An H atom (neighbours Zn at 1.65 Å (which has 3 O), In at 2.02 Å (5 O); nearest O at 2.51 and 2.53 Å; H at 1.91 Å) with the most spin in its sphere at an O vacancy holding two H (charge +1; as two H on metals; the missing O was bonded to 3 In and 1 Zn; nearest metals Zn at 1.7 Å, In at 2.3 Å, In at 2.3 Å, In at 2.5 Å and Zn at 3.0 Å) in non-crystalline InGaZnO4 was studied in r2SCAN (remark: a learned potential made the glass; the structure isn't a minimum in HSE06; this form is never the stable one in HSE06), where its atomic s spin population ρs in the PAW sphere equals 0.163 electrons.